At the r2SCAN meta-GGA level, triclinic Ta<sub>2</sub>NiGe (space group P-1) shows an interband ε2 (3 eV) of 17 and an interband ε2 (5 eV) of 12.

At the r2SCAN meta-GGA level, tetragonal VRhPtZn (space group P4mm) shows an interband ε2 (0.5 eV) of 62, an interband ε2 (0.75 eV) of 57, an interband ε2 (1 eV) of 48, an interband ε2 (1.25 eV) of 49, an interband ε2 (1.5 eV) of 36 and an interband ε2 (2 eV) of 30.